| Crystal | Space group | Functional | Result |
|---|---|---|---|
| quadruple perovskite LaCu3Ru4O12 | - | DFT-r2SCAN | crystal density 7.37 g/cm³; energy relative to competing phases 9 meV/atom; atomization energy per atom 5.11 eV atom⁻¹; electronic DOS g(EF) 0.37 per eV per atom |
| CaZnSi | P63/mmc | DFT-r2SCAN | crystal density 3.51 g/cm³; energy relative to competing phases -53 meV/atom; atomization energy per atom 3.27 eV atom⁻¹; electronic DOS g(EF) 0.14 per eV per atom |
| TaNiPt2 | #59 | DFT-r2SCAN | crystal density 18.06 g/cm³; energy relative to competing phases -46 meV/atom; atomization energy per atom 6.69 eV atom⁻¹; electronic DOS g(EF) 0.47 per eV per atom |
| Rb3(CO3)F | #167 | DFT-r2SCAN | crystal density 3.72 g/cm³; energy relative to competing phases 6 meV/atom; atomization energy per atom 4.53 eV atom⁻¹ |